Computed values

[r2SCAN on HSE06 geometries] 4H-silicon carbide (space group P63mc), (Al_Si–C_Si) defect complex, 4H polytype, charge 0, spin 1/2, on the quasi-cubic site of Si and the quasi-cubic site of Si, about C1 symmetry, nucleus: C with 3 Si at 1.85 to 1.87 Å and 1 Al at 1.96 Å, 3.26 Å from the atom with the most spin (remark: in a test radical the isotropic part was over 25% off the all-electron value): isotropic ¹³C hyperfine coupling constant = 13.4 MHz, ¹³C anisotropic hyperfine parameter b (A∥ = a + 2b) = 9.13 MHz